Calculated properties

trigonal MgLaPt2Al2 [P-3m1] by PET-MAD-S 1.6 (machine-learned potential) => bulk modulus 81 GPa
trigonal TlNiAlF6 [P312], (0001) plane strained biaxially by +2.4% by mBJ => magnetic moment per atom 0.2 Bohr magnetons per atom